First-principles data

A neutral Znᵢ center in Ge₄La₂Pd₃Zn (P4̄m2, no. 115) (30-site supercell) was studied in r2SCAN, where its electronic DOS in a window of about ±0.4 eV centered on the Fermi energy equals 0.353 states/eV per atom.
Within HLE17, a (112̄0) slab of Mg₄Se₅Zn (R3m, no. 160) (6.2 Å slab) is found to have a valence band maximum below the vacuum level of 7.10 eV.
A (100) slab of Al₂AuZr₂ (P4/mbm, no. 127) (19.7 Å slab) was studied in HSE06 (remark: doubtful: it includes the strain energy of another functional's geometry), where its surface formation energy equals 1.98 J/m2.
Within SOGGA, B substituting for N (next to 4 Hf and 2 Zr) in Hf2ZrTiN4 (P4/mmm) (1 in 16) is found to have an electronic DOS in a window of about ±0.4 eV centered on the Fermi energy of 0.380 states/eV per atom.
A freestanding sheet of HIOPb (C2/m, no. 12) (1 ML) was studied in LDA, where its conduction band minimum below the vacuum level equals 3.43 eV.
HfZrVTe2Se4 (P1) was studied in r2SCAN+D3(BJ)-ATM (remark: doubtful: it includes the strain energy of another functional's geometry), where its enthalpy of formation equals -1.11 eV per atom.
Within r2SCAN, the (11-20) surface of Ba2Rh (P-3m1) (8.8 Å film) (remark: doubtful) is found to have an electronic DOS in a window of about ±0.2 eV centered on the Fermi energy of 0.880 states/eV per atom.
Cu4Ge (I4/m) was studied in optB86b-vdW, where its computed VBM–CBM gap equals 0.00 eV.